Q: What does DD-PBE0 on HSE06 geometries give for a complex of a silicon substitutional and a vacancy in C (#227) (charge -1, spin 1/2, about C2h symmetry, nucleus: C with 4 C at 1.52 to 1.56 Å, 1.52 Å from the atom with the most spin, mean of 4 alike)?
A: The ¹³C isotropic hyperfine parameter a_iso is -4.56 MHz, the dipolar ¹³C hyperfine coupling constant T (A∥ = a_iso + 2T) is 1.95 MHz and the spin density integrated over the atom's Voronoi cell is 0.009 electrons.